Calculated properties

crystal  case  functional  remark  result
α-Al2O3 (0001) (hydroxylated, bridging OH: 15.3 nm⁻²)  C atom (in CH3Ga; bonded to 3 H and Ga) of the adsorbed product of the step O-H* + O-GaMe2* → (O)2GaMe* + CH4 (earlier: GaMe3 binds at O-H and loses Me as CH4), coverage 0.73 per nm²  PBEsol ΔSCF on r2SCAN+rVV10 geometries  not checked against measurements; the product may have lower forms  core-level C 1s binding-energy shift (relative to C bonded to 3 H and Ga in gaseous GaMe3) -1.12 eV
OH-terminated m-HfO2(-111) (terminal OH: 2.3 nm⁻², bridging OH: 2.3 nm⁻²)  C atom (bonded to H, 2 C and Hf; one of 10 alike) of intact adsorbed HfCp2Me2, coverage 0.76 per nm²  r2SCAN ΔSCF on r2SCAN+rVV10 geometries  not checked against measurements  core-level C 1s binding-energy shift (relative to C bonded to H, 2 C and Hf in gaseous HfCp2Me2) -0.10 eV; initial-state part of the C 1s shift (relative to C bonded to H, 2 C and Hf in gaseous HfCp2Me2) 0.72 eV; final-state (screening) part of the C 1s shift (relative to C bonded to H, 2 C and Hf in gaseous HfCp2Me2) -0.82 eV